Calculated properties

HgTlSb (P63/mmc) was studied in r²SCAN+rVV10, where its crystallographic density Dx equals 9.59 g cm⁻³, its energy above the lowest-energy combination of other phases equals 45 meV atom⁻¹, its energy of cohesion equals 1.94 eV atom⁻¹ and its total density of states (TDOS) at EF equals 0.054 per eV per atom.
iodine(III) chloride (P-1) was studied in r²SCAN+rVV10, where its crystallographic density Dx equals 3.28 g cm⁻³, its energy above the lowest-energy combination of other phases equals -80 meV atom⁻¹ and its energy of cohesion equals 1.70 eV atom⁻¹. Experiment gives it a density of 3.11 g/cm³ (298 K).